Ta6O [C2/m] by HSE06 → volume per atom 16 Å³/atom
ZnV2Se4 [C2/m], (001)-plane biaxial strain: +1.5% by PET-OMAD-S (machine-learned potential) → volume per atom 18 Å³/atom
MoIrRu3Ni3 [P-4m2] by MACE-MPA-0 (machine-learned potential) → volume per atom 13 Å³/atom
Cd3Zn3Se5Te [P3m1] by Stillinger-Weber (force field) → volume per atom 26 Å³/atom
Pd5Si2 [C2/c] by PBEsol → volume per atom 14 Å³/atom
ZnAl2SnN4 [Pm], (001)-plane biaxial strain: -1% by PET-MAD-S 1.6 (machine-learned potential) → volume per atom 12 Å³/atom
Ba6SnSiO2 [P4/mmm] by LDA → volume per atom 30 Å³/atom
RbHg4Bi3 [P4/mmm] by LDA → volume per atom 31 Å³/atom